Calculated properties

compound	system	method	remark	work function with the adsorbate present [eV]
p(2×1)-O/Mo(110) (0.5 ML, threefold hollow)	intact adsorbed SiMe3(OMe), at a coverage of 0.89/nm²	r2SCAN on r2SCAN+rVV10 geometries	at best metastable, as a reacted form is lower	3.97
Ru(0001)-(2×2) with 0.25 ML of O in hcp sites	intact adsorbed AlMe2Cl, at a coverage of 0.99/nm²	r2SCAN on r2SCAN+rVV10 geometries	-	5.26
TiN(111), with a full layer of O in the places of the next N, and H on one O in three	intact adsorbed GaEt3, coverage 1.08 per nm²	r2SCAN on r2SCAN+rVV10 geometries	an idealized termination	4.17
clean (111) surface of rhodium	reacted HCl (split into Cl (on Rh) and H (on Rh)), at a coverage of 1.01/nm²	r2SCAN on r2SCAN+rVV10 geometries	other products may be lower	5.25